Sc2C (discandium carbide) (P-3m1), 600 K by r2SCAN -> median speed (heat carriers along the best direction) 3.5 km/s, median lifetime (heat carriers along the best direction) 5.1 ps
YCuS2 (P3m1), 300 K by r2SCAN -> lattice thermal conductivity 3.2 W/(m K), isotopically pure lattice thermal conductivity 3.2 W/(m K), lattice thermal conductivity in 100 nm grains 2.0 W/(m K), lattice thermal diffusivity 1.7 mm²/s, isochoric heat capacity 1.89 MJ/(m³ K), heat capacity weighted anharmonic linewidth percent of frequency 3.7